alpha-Al$_2$O$_3$, complex formed by aluminum-site calcium and interstitial copper (Ca$_\text{Al}$–Cu$_\text{i}$), charge +1, spin 1/2, about C1 symmetry, nucleus: Ca with 6 O at 2.06 to 2.31 Å, part of the defect, 3.86 Å from the atom with the most spin; HSE06 (remark: the isotropic part lacks core polarization); principal ⁴³Ca hyperfine coupling smallest in magnitude: -0.54 MHz; intermediate-magnitude principal value of the ⁴³Ca hyperfine tensor: -0.58 MHz; largest-magnitude principal value of the ⁴³Ca hyperfine tensor: -1.58 MHz